First-principles data

InRh2Ta2, film with its surfaces parallel to the (001) planes, about 8 Å thick (on the ordered crystal's own axes) / DFT (PBEsol) / workfunction: 4.55 eV